beta-Si3N4 (0001) (clean surface), intact adsorbed SiF4, adsorption density 0.67 nm⁻² by r2SCAN on r2SCAN+rVV10 geometries (remark: the surface is metastable, as it has a lower form; partly dissociated, with a bond stretched by over 18%; at best metastable, as a reacted form is lower) → shift of the vacuum level by the adsorbate (relative to the adsorbate-free surface) 0.02 eV
amorphous Al2O3 surface at a coverage of 7.2 F atoms per nm², intact adsorbed SiHMe3, adsorption density 0.90 nm⁻² by r2SCAN on r2SCAN+rVV10 geometries (remark: one small patch, and a learned potential made the glass; the surface is metastable, as it has a lower form) → shift of the vacuum level by the adsorbate (relative to the adsorbate-free surface) -0.93 eV
bare Ge(100) p(2×2) surface with tilted dimers, intact adsorbed MeSH, adsorption density 0.78 nm⁻² by r2SCAN on r2SCAN+rVV10 geometries → shift of the vacuum level by the adsorbate (relative to the adsorbate-free surface) -0.53 eV
bare β-Ga2O3(010), reacted GaMe3 (split into C2H6Ga (on O) and CH3 (on Ga)), coverage 0.73 per nm² by r2SCAN on r2SCAN+rVV10 geometries (remark: the surface is metastable, as it has a lower form; other products may be lower) → shift of the vacuum level by the adsorbate (relative to the adsorbate-free surface) -0.40 eV
aminated monoclinic HfO2(001), with 3.8 bridging NH2 and 3.8 bridging OH per nm², intact adsorbed CO2, coverage 0.95 per nm² by r2SCAN on r2SCAN+rVV10 geometries (remark: the surface is metastable, as it has a lower form; at best metastable, as a reacted form is lower) → shift of the vacuum level by the adsorbate (relative to the adsorbate-free surface) 1.08 eV
hydroxylated bixbyite In2O3(111), with 3.4 bridging OH per nm², adsorbed product of the step O-H* + GaMe3 → O-GaMe2* + CH4, coverage 0.56 per nm² by r2SCAN on r2SCAN+rVV10 geometries (remark: the product may have lower forms) → shift of the vacuum level by the adsorbate (relative to the adsorbate-free surface) 0.41 eV
(0001) face of AlN with three quarters of its outermost aluminum atoms bound to OH and the remainder to H2O, intact adsorbed MoO2Cl2, adsorption density 1.00 nm⁻² by r2SCAN on r2SCAN+rVV10 geometries (remark: the slab has an unscreened polarization field; the surface is metastable, as it has a lower form) → shift of the vacuum level by the adsorbate (relative to the adsorbate-free surface) 0.79 eV
clean InAs(110), adsorbed product of the step TiCl4 → TiCl3* + Cl*, adsorption density 0.64 nm⁻² by r2SCAN on r2SCAN+rVV10 geometries (remark: the product may have lower forms) → shift of the vacuum level by the adsorbate (relative to the adsorbate-free surface) 0.33 eV